Simulation summary

Q: What does WC give for tetragonal Y$_{2}$AsPO$_{8}$ (I$\bar{4}$m2) (remark: doubtful: it includes the strain energy of another functional's geometry)?
A: The energy of mixing from YAsO4 and YPO4 in the I41/amd structure is 6.186 meV/atom.